Computed values

dried non-crystalline SiO₂ with strained, surface-exposed Si and free OH at an areal density of 1.4 nm⁻², O atom (in C5HF6O2; bonded to C) of reacted hexafluoroacetylacetone (enol) (split into C5HF6O2 (on Si) and H (on O)), coverage 0.69 per nm²; HSE06 ΔSCF on r2SCAN+rVV10 geometries (remark: not checked against measurements; one small patch, and a learned potential made the glass; the surface is metastable, as it has a lower form; other products may be lower); core-level O 1s binding-energy shift (relative to O bonded to C in gaseous Hhfac): -0.99 eV